[r²SCAN] orthorhombic BaLuAuTe3 (Cmcm, no. 63): cell volume per atom = 31.7 Å^3/atom